Simulation summary

Pb2TeS (R-3m), temperature: 600, bands: hse06, doping: 20 / Boltzmann transport at a constant relaxation time (r2SCAN's bands fitted to HSE06's, with spin-orbit coupling) / thermopower at 600 K for hole doping of 10²⁰ cm⁻³ within the constant scattering time approximation 147 μV K⁻¹ / transport effective mass of holes for p = 10²⁰ cm⁻³ at 600 K 0.21 mₑ / complexity factor (p-type, 10²⁰ carriers/cm³, 600 K) 5.3 / p-type PF_max (600 K, τ = 10 fs) 69.1 μW/(cm K²) / peak thermoelectric power factor (PF) for holes along the most favourable axis at 600 K with a constant relaxation time of 10 fs 71.3 μW/(cm K²) / p-type power factor anisotropy at 600 K (best-axis peak over worst-axis value at the same doping) 1.1
AgZnGaTe₃ (Cm, #8) / r2SCAN+rVV10 / formation enthalpy -0.36 eV per atom
LaHfSbO₆ (P312, #149) / r2SCAN / bulk elastic modulus 139 GPa
Ba₃Si₂As₄ (C2/c, #15) / r2SCAN+rVV10 / volumetric mass density 4.69 g/cm3 / energy relative to competing phases -6 meV atom⁻¹ / cohesive energy 4.17 eV per atom
Sr₂TaNb₄O₉ (P4/mmm, #123) / r2SCAN+rVV10 / energy width ΔE of the transparent range above the lowest plasmon resonance 0.00 eV / spectral bandwidth of optical hyperbolicity 0.49 eV / CIELAB chroma C*_ab 21 / L* 67 / a* value -12 / CIELAB b* 17
TmMg₃Au₂ (P6̄2m, #189) / r2SCAN / volumetric mass density 8.53 g/cm3 / energy relative to competing phases -17 meV atom⁻¹ / total density of states (TDOS) at E_F 0.38 per eV per atom
CaCu₃Fe₂Sb₂O₁₂ (Pn3̄, #201) / r2SCAN+U+rVV10 / bulk elastic modulus 209 GPa
BaZnB₂O₅ (C2, #5) / r2SCAN / G 25 GPa / elastic modulus (E) 66 GPa
Ti₂NbO₆ (P4₂/mnm, #136) / r2SCAN+rVV10 / ω_p (E ∥ a) 2.54 eV / plasma energy along the b direction 2.54 eV / plasma frequency ω_p along c 2.81 eV / maximum directional plasma frequency ω_p,max 2.81 eV
Cd₅SeS₄ (R3m, #160) / phonons at Γ and the response to a field (r2SCAN) / zero-frequency dielectric constant ε(0) given to AMSET 9.3 / effective energy of the polar optical phonons 34 meV
Mn₂CoAl (Fm3̄m, #225) / r2SCAN / net magnetic moment μ 2.07 μB/atom; vs expt.: Mn2CoAl (inverse Heusler, F-43m): saturation moment per atom 0.5 μB
Ho₂CdTe₄ (Fd3̄m, #227) / r2SCAN / volume 35.2 Å^3/atom